Calculated properties

## a-Si3N4 with 4.3 NH2/nm² and 4.3 NH/nm², Hf atom (bonded to 4 Cl, and to 2 N of the surface) of intact adsorbed HfCl4, adsorbate coverage of 0.86 per nm²
HSE06 ΔSCF on r2SCAN+rVV10 geometries results
remark: not checked against measurements; one small patch, and a learned potential made the glass; the surface is metastable, as it has a lower form; less sure, as electrons probably drifted into a level that the hole pulls down; less sure for a transition metal in a compound
Hf 4f7/2 binding energy shift relative to Hf bonded to 4 Cl in gas-phase HfCl4: -3.05 eV

## amorphous HfO2 bearing 6.7 OH groups per square nanometer, Hf atom (bonded to 4 I, and to 2 O of the surface) of intact adsorbed HfI4, adsorbate coverage of 0.84 per nm²
PBEsol ΔSCF on r2SCAN+rVV10 geometries results
remark: its lab check passed, but had no case like this; one small patch, and a learned potential made the glass; less sure for a transition metal in a compound
hafnium 4f7/2 core-electron binding energy shift (ΔCEBE) from the same level in the substrate: 0.79 eV

## bare Ru(0001) slab, Hf atom (in C13H17HfO; bonded to O and 10 C, and to 2 Ru of the surface) of reacted Hf(MeCp)2Me(OMe) (split into C13H17HfO (on Ru) and CH3 (on Ru)), adsorbate coverage of 0.63 per nm²
PBEsol ΔSCF on r2SCAN+rVV10 geometries results
remark: not checked against measurements; other products may be lower; less sure for a transition metal in a compound
core-level Hf 4f7/2 binding-energy shift (relative to Hf bonded to O and 11 C in gaseous Hf(MeCp)2Me(OMe), after adding the adsorbate-free surface's work function): 0.13 eV

## O(2×1)/Mo(110) with threefold-hollow adsorption at θ_O = 0.5, Hf atom (bonded to 4 Br, and to 2 O of the surface) of intact adsorbed HfBr4, adsorbate coverage of 0.89 per nm²
r2SCAN ΔSCF on r2SCAN+rVV10 geometries results
remark: not checked against measurements; partly dissociated, with a bond stretched by over 18%; less sure for a transition metal in a compound
XPS chemical shift of Hf 4f7/2 vs. Hf bonded to 4 Br in HfBr4(g) (adsorbate-free surface work function added): -2.45 eV
initial-state contribution to ΔCEBE(Hf 4f7/2) w.r.t. Hf bonded to 4 Br in an isolated HfBr4 molecule, with the work function φ of the adsorbate-free slab added: -0.06 eV
screening contribution to the Hf 4f7/2 binding energy shift with respect to Hf bound to 4 Br in gaseous HfBr4, with the work function of the adsorbate-free surface added: -2.39 eV

## bare W(110) slab, Hf atom (bonded to 4 I, and to 4 W of the surface) of intact adsorbed HfI4, adsorbate coverage of 0.88 per nm²
r2SCAN ΔSCF on r2SCAN+rVV10 geometries results
remark: not checked against measurements; partly dissociated, with a bond stretched by over 18%; less sure for a transition metal in a compound
XPS chemical shift of Hf 4f7/2 vs. Hf bonded to 4 I in HfI4(g) (adsorbate-free surface work function added): -3.37 eV
initial-state contribution to ΔCEBE(Hf 4f7/2) w.r.t. Hf bonded to 4 I in an isolated HfI4 molecule, with the work function φ of the adsorbate-free slab added: -0.85 eV
screening contribution to the Hf 4f7/2 binding energy shift with respect to Hf bound to 4 I in gaseous HfI4, with the work function of the adsorbate-free surface added: -2.52 eV

## bare TiN(100) surface, Hf atom (bonded to 3 N and 5 C, and to N of the surface) of intact adsorbed HfCp(NMe2)3, adsorbate coverage of 0.86 per nm²
PBEsol ΔSCF on r2SCAN+rVV10 geometries results
remark: not checked against measurements; less sure for a transition metal in a compound
core-level Hf 4f7/2 binding-energy shift (relative to Hf bonded to 3 N and 5 C in gaseous HfCp(NMe2)3, after adding the adsorbate-free surface's work function): -1.08 eV

## bare hexagonal La2O3(0001), Hf atom (in C6H18HfN3; bonded to 3 N, and to 2 O of the surface) of the adsorbed product of the step Hf(NMe2)4 → Hf(NMe2)3* + NMe2*, coverage 0.83 per nm²
r2SCAN ΔSCF on r2SCAN+rVV10 geometries results
remark: not checked against measurements; the product may have lower forms; a little less sure, as it converged slowly; less sure for a transition metal in a compound
ΔE_b(Hf 4f7/2) with respect to Hf with 4 N nearest neighbors in gaseous Hf[N(CH3)2]4: -0.95 eV
final-state (screening) part of the Hf 4f7/2 shift (relative to Hf bonded to 4 N in gaseous Hf(NMe2)4): -0.84 eV

## hydroxylated anatase TiO2(001), with 4.7 terminal OH per nm², Hf atom (in C8H25HfN4; bonded to 4 N, and to 2 O of the surface) of reacted Hf(NMe2)4 (turned into C8H25HfN4 (with H from the slab, on O and Ti)), coverage 0.78 per nm²
HSE06 ΔSCF on r2SCAN+rVV10 geometries results
remark: not checked against measurements; the real surface's full reconstruction is left out; other products may be lower; less sure for a transition metal in a compound
ΔE_b(Hf 4f7/2) with respect to Hf with 4 N nearest neighbors in gaseous Hf[N(CH3)2]4: 1.24 eV

## OH/4H-SiC(0001) (1 OH on every top-layer Si), Hf atom (bonded to 4 Br, and to 3 O of the surface) of intact adsorbed HfBr4, adsorbate coverage of 1.02 per nm²
PBEsol ΔSCF on r2SCAN+rVV10 geometries results
remark: not checked against measurements; an idealized termination; less sure for a transition metal in a compound
Hf 4f7/2 binding energy shift relative to Hf bonded to 4 Br in gas-phase HfBr4: -2.10 eV

## amorphous Al2O3 with 7.2 OH per nm², Hf atom (bonded to 10 C and 2 Cl, and to O of the surface) of intact adsorbed HfCp2Cl2, coverage 0.90 per nm²
PBEsol ΔSCF on r2SCAN+rVV10 geometries results
remark: not checked against measurements; one small patch, and a learned potential made the glass; the surface is metastable, as it has a lower form; less sure for a transition metal in a compound
core-level Hf 4f7/2 binding-energy shift (relative to Hf bonded to 2 Cl and 10 C in gaseous HfCp2Cl2): -0.61 eV

## H-covered Si(100)-p(2×1) with all dimers doubly occupied (one H per dimer Si), Hf atom (in C9H17HfN2; bonded to 2 N and 5 C, and to Si of the surface) of the adsorbed product of the step Si-H* + HfCp(NMe2)3 → Si-Hf(C5H5)(NMe2)2* + HNMe2, adsorbate coverage of 0.85 per nm²
HSE06 ΔSCF on r2SCAN+rVV10 geometries results
remark: not checked against measurements; the product may have lower forms; less sure for a transition metal in a compound
Hf 4f7/2 XPS chemical shift relative to hafnium bonded to 3 N and 5 C in gaseous cyclopentadienyl tris(dimethylamino)hafnium: -0.13 eV

## bare (010) surface of NiSi (space group Pnma, b < a and b < c), Hf atom (bonded to 4 Cl, and to 2 Ni and Si of the surface) of intact adsorbed HfCl4, adsorbate coverage of 0.89 per nm²
PBEsol ΔSCF on r2SCAN+rVV10 geometries results
remark: not checked against measurements; the thin slab distorts; the surface is metastable, as it has a lower form; less sure for a transition metal in a compound
XPS chemical shift of Hf 4f7/2 vs. Hf bonded to 4 Cl in HfCl4(g) (adsorbate-free surface work function added): -3.13 eV

## amorphous Ta2O5 bearing 4.7 OH groups per square nanometer, Hf atom (in Cl2HHfO; bonded to O and 2 Cl, and to 3 O of the surface) of the adsorbed product of the step O-HfCl3* + H2O → O-HfCl2(OH)* + HCl (earlier: HfCl4 binds at O-H and loses Cl as HCl), adsorbate coverage of 0.79 per nm²
HSE06 ΔSCF on r2SCAN+rVV10 geometries results
remark: not checked against measurements; one small patch, and a learned potential made the glass; the surface is metastable, as it has a lower form; the product may have lower forms; less sure for a transition metal in a compound
Hf 4f7/2 binding energy shift relative to Hf bonded to 4 Cl in gas-phase HfCl4: -2.53 eV

## amorphous InGaZnO4 bearing 6.9 OH groups per square nanometer, Hf atom (bonded to 3 N and 5 C, and to O of the surface) of intact adsorbed HfCp(NMe2)3, adsorbate coverage of 0.86 per nm²
PBEsol ΔSCF on r2SCAN+rVV10 geometries results
remark: not checked against measurements; one small patch, and a learned potential made the glass; the surface is metastable, as it has a lower form; less sure for a transition metal in a compound
Hf 4f7/2 XPS chemical shift relative to hafnium bonded to 3 N and 5 C in gaseous cyclopentadienyl tris(dimethylamino)hafnium: 0.32 eV

## α-cristobalite SiO2(101) surface with 4.9 single silanol groups per nm², Hf atom (in C11H13Hf; bonded to 11 C, and to O of the surface) of the adsorbed product of the step O-H* + HfCp2Me2 → O-Hf(C5H5)2Me* + CH4, adsorbate coverage of 0.61 per nm²
HSE06 ΔSCF on r2SCAN+rVV10 geometries results
remark: not checked against measurements; the product may have lower forms; less sure for a transition metal in a compound
core-level Hf 4f7/2 binding-energy shift (relative to Hf bonded to 12 C in gaseous HfCp2Me2): 0.57 eV